Simulation summary

When L12 TiIr3 (Pm-3m) is calculated with DFT-LDA, the softest optical mode frequency at q = 0 (negative if unstable) is 134.8 cm^-1.